Computed values

Compound  System  Theory  Remark  Energy change on going from the flat-lying to the heaped or upright form [eV]
a 4-atom Nb cluster on bare ZrN(100)  unreacted with the surface  PBEsol  the same calculation in r2SCAN+rVV10 missed its lab check  3.27
a 6-atom Ti cluster on Ag(111)  unreacted with the surface  PBEsol  the same calculation in r2SCAN+rVV10 missed its lab check; rests on an intact structure that is metastable against reacting with the surface; the program warned about an electronic state  -0.47
Nb_2 cluster on the clean GaAs(110) surface  unreacted with the surface  HSE06+D3(BJ)//r2SCAN+rVV10  the same calculation in r2SCAN+rVV10 missed its lab check; an atom lies within the surface; rests on an intact structure that is metastable against reacting with the surface  -0.29
cluster of 2 bismuth atoms on hydroxylated monoclinic HfO₂(1̄11) with terminal and bridging OH densities of 2.3 and 2.3 per nm²  unreacted with the surface  rev-vdW-DF2  the same calculation in r2SCAN+rVV10 missed its lab check  0.39
a 5-atom Pd cluster on Pt(111)  unreacted with the surface  PBEsol  the same calculation in r2SCAN+rVV10 missed its lab check  0.86
Mo_3/NH-TiN(111) (full NH layer on the next N sites)  unreacted with the surface  PBEsol  the same calculation in r2SCAN+rVV10 missed its lab check; rests on an intact structure that is metastable against reacting with the surface; an idealized termination  -0.09
a 6-atom Fe cluster on Ir(111)  unreacted with the surface  RPBE  the same calculation in r2SCAN+rVV10 missed its lab check; its magnetic state differs between methods  0.91
5-atom copper cluster adsorbed on θ-TaN(0001) whose next N sites are all filled by NH  unreacted with the surface  PBEsol  the same calculation in r2SCAN+rVV10 missed its lab check; rests on an intact structure that is metastable against reacting with the surface; an idealized termination; the flat form isn't level  -0.57
a 4-atom Zn cluster on α-cristobalite SiO2(101) with 4.9 single silanols per nm²  unreacted with the surface  PBEsol  the same calculation in r2SCAN+rVV10 missed its lab check; the flat form isn't level  -0.76
Fe_2 supported on β-Si₃N₄ (101̄0) with 4.5 NH₂ per nm² and 4.5 NH per nm²  unreacted with the surface  PBEsol  the same calculation in r2SCAN+rVV10 missed its lab check; may include a change of the surface itself; an atom lies within the surface; the flat form isn't level  0.07
Sb_4 cluster on the clean RuAl(110) surface  unreacted with the surface  RPBE  the same calculation in r2SCAN+rVV10 missed its lab check  2.12
rhenium cluster containing 4 atoms, supported on tantalum(110)  unreacted with the surface  PBEsol  the same calculation in r2SCAN+rVV10 missed its lab check  2.19
6-atom Zn cluster on Si(100)-(2×1):H with one H on each dimer atom  unreacted with the surface  rev-vdW-DF2  the same calculation in r2SCAN+rVV10 missed its lab check; a lower flat form between the capping groups may have been missed; another search's cluster is lower in this method; a larger cell may hold a lower, longer shape; rests on an intact structure that is metastable against reacting with the surface; the flat form isn't level  -0.11